MgCd3ZnTe5 (space group R3m), (11-20) facet, d_slab = 6.8 Å | LDA | calculated min. direct gap 1.767 eV